DFT results

## FeOCl-type TiOCl in Pmmn
HSE06 hybrid DFT results
total magnetic moment per atom: 0.0 Bohr magnetons per atom